Simulation summary

a-InGaZnO4 at a low density of 4.75 g/cm³, O atom (of a hydroxyl; neighbours In at 2.24 Å (which has 6 O), In at 2.25 Å (6 O), In at 2.26 Å (5 O); H at 0.976 Å; 0.98 Å from the defect) at interstitial H (charge -1; as a hydroxyl; nearest metals In at 2.7 Å, In at 2.8 Å, In at 2.8 Å, Ga at 2.8 Å and Ga at 2.9 Å) by HSE06 ΔSCF on r2SCAN geometries (remark: a learned potential made the glass; it may ionize in a larger cell; metals trap two of the electrons, and in HSE06 such forms are almost never as stable as charge +1; includes a lasting rearrangement of the glass; without the cell's charged background, about 0.2 eV higher per unit of positive charge) → ΔEB(O 1s) with respect to the pristine-film O average 1.80 eV
a-In-Zn-O (cation ratio In:Zn = 1:1), O atom (neighbours Zn at 1.90 Å (which has 4 O), In at 2.10 Å (5 O), In at 2.12 Å (6 O); 2.37 Å from the defect) at interstitial H (charge -1; as H on metal; nearest metals In at 1.8 Å, In at 2.0 Å, In at 2.9 Å, In at 2.9 Å and In at 3.0 Å) by LAK ΔSCF on r2SCAN geometries (remark: not checked against measurements; a learned potential made the glass; usually not the lowest form at this charge; without the cell's charged background, about 0.2 eV higher per unit of positive charge) → ΔEB(O 1s) with respect to the pristine-film O average -0.64 eV
4H-silicon carbide in #186, O–O complex (O(C)–O(C)), 4H polytype, charge 0, on the C site with 4 Si at 1.88 to 1.90 Å, atom: O with 2 Si at 1.67 to 1.72 Å, part of the defect by PBEsol ΔSCF on r2SCAN geometries (remark: such values missed their lab check) → O 1s core-level binding energy shift relative to substitutional O on the C site in charge state +2 -2.79 eV
clean W(110), O atom (in C6H5CoO; bonded to C, and to 2 W of the surface) of reacted CoCp(CO)2 (split into C6H5CoO (on W) and CO (on W)), adsorption density 0.88 nm⁻² by r2SCAN ΔSCF on r2SCAN+rVV10 geometries (remark: not checked against measurements; other products may be lower) → core-level O 1s binding-energy shift (relative to O bonded to C in gaseous CoCp(CO)2, after adding the adsorbate-free surface's work function) -2.90 eV, initial-state part of the O 1s shift (relative to O bonded to C in gaseous CoCp(CO)2, after adding the adsorbate-free surface's work function) 0.35 eV, final-state (screening) part of the O 1s shift (relative to O bonded to C in gaseous CoCp(CO)2, after adding the adsorbate-free surface's work function) -3.25 eV
a-In-Ga-O (cation ratio In:Ga = 1:1), O atom (of a hydroxyl; neighbours In at 2.13 Å (which has 6 O), In at 2.16 Å (5 O), Ga at 2.28 Å (6 O); H at 0.985 Å; 0.99 Å from the defect) at interstitial H (charge +1; as a hydroxyl; nearest metals In at 2.6 Å, Ga at 2.8 Å, In at 2.8 Å, Ga at 3.0 Å and Ga at 3.0 Å) by HSE06 ΔSCF on r2SCAN geometries (remark: a learned potential made the glass; without the cell's charged background, about 0.2 eV higher per unit of positive charge) → ΔEB(O 1s) with respect to the pristine-film O average 1.47 eV
film of HfO2 on nitrided-SiO2/Si(001), O atom (bonded to 2 Si at 1.66 to 1.68 Å and 1 Hf at 2.71 Å; 2.3 Å into the amorphous SiO2 from the SiO2/HfO2 interface nearest the channel's upper face) in a stack by r2SCAN ΔSCF on HSE06 geometries (remark: atoms' shifts narrowly missed their lab check; one small model of the interface) → O 1s core-level shift relative to the mean binding energy inside the amorphous SiO2 on the channel's top face 0.19 eV
α-cristobalite SiO2(101) with 2.4 OSiMe3 and 2.4 OH per nm², O atom (in C3H6O2; bonded to H and C) of reacted EtCOOH (turned into C4H9O2 (with CH3 from the slab, on Si)), coverage 0.61 per nm² by r2SCAN ΔSCF on r2SCAN+rVV10 geometries (remark: not checked against measurements; one of several forms of this termination; other products may be lower) → core-level O 1s binding-energy shift (relative to O bonded to H and C in gaseous EtCOOH) -2.37 eV, initial-state part of the O 1s shift (relative to O bonded to H and C in gaseous EtCOOH) -1.38 eV, final-state (screening) part of the O 1s shift (relative to O bonded to H and C in gaseous EtCOOH) -0.99 eV
α-alumina, Na substituting for Al (Na(Al)), charge -2, atom: O with 3 Al at 1.77 to 1.87 Å and 1 Na at 2.04 Å, 2.0 Å from the defect by HSE06 ΔSCF on r2SCAN geometries (remark: such values missed their lab check) → O 1s core-level shift (CLS) referenced to the ideal bulk crystal -1.75 eV
amorphous multicomponent oxide with In, Ga and Zn cations in a mole ratio of 1:1:2, O atom (of a hydroxyl; neighbours Ga at 1.91 Å (which has 4 O), Zn at 2.00 Å (4 O); H at 0.968 Å; 0.97 Å from the defect) at interstitial H (charge +1; as a hydroxyl; nearest metals Ga at 2.4 Å, Zn at 2.5 Å, Ga at 3.2 Å, In at 3.3 Å and In at 3.6 Å) by r2SCAN ΔSCF (remark: a learned potential made the glass; without the cell's charged background, about 0.2 eV higher per unit of positive charge) → ΔEB(O 1s) with respect to the pristine-film O average 2.29 eV
clean Mo(110), O atom (bonded to C, and to 3 Mo of the surface) of intact adsorbed acetone, adsorption density 0.89 nm⁻² by PBEsol ΔSCF on r2SCAN+rVV10 geometries (remark: not checked against measurements) → core-level O 1s binding-energy shift (relative to O bonded to C in gaseous acetone, after adding the adsorbate-free surface's work function) -1.10 eV
amorphous multicomponent oxide with In, Ga and Zn cations in a mole ratio of 3:1:1, O atom (neighbours Ga at 1.85 Å (which has 4 O), In at 2.09 Å (6 O), In at 2.10 Å (6 O)), melt-quench model no. 1, without defects by HSE06 ΔSCF on r2SCAN geometries (remark: not checked against measurements; a learned potential made the glass) → ΔEB(O 1s) with respect to the pristine-film O average -0.35 eV
monoclinic gallium oxide, C at an interstitial site (C(i)), charge 0, on the O site with 3 Ga at 1.84 to 1.94 Å, atom: O with 1 C at 1.26 Å and 1 Ga at 1.92 Å, 1.3 Å from the defect by PBEsol ΔSCF on r2SCAN geometries (remark: such values missed their lab check) → O 1s core-level shift relative to the same site in the perfect crystal 1.55 eV, O 1s binding energy minus its site-averaged value in the defect-free lattice 1.33 eV